compound & case & method & remark & initial-state Hf 4f binding-energy shift from the perfect crystal (mean over 2 atoms 2.4 Å from the defect's centre) [eV] & initial-state Hf 4f binding-energy shift from the perfect crystal (one atom 2.5 Å from the defect's centre) [eV] & initial-state Hf 4f binding-energy shift from the perfect crystal (one atom 3.0 Å from the defect's centre) [eV] & initial-state Hf 4f binding-energy shift from the perfect crystal (one atom 3.2 Å from the defect's centre) [eV] & initial-state Hf 4f binding-energy shift from the perfect crystal (one atom 3.4 Å from the defect's centre) [eV] \\
\hline
monoclinic HfO$_{2}$ & substitutional S on the O site, defect charge 0, O site with CN = 3, host d(O–Hf) = 2.04–2.14 Å & DFT-r2SCAN & such values missed their lab check, which had only other elements; the frozen core may make Hf's shifts 10 to 20% too large & -0.09 & 0.10 & 0.07 & 0.08 & 0.14 \\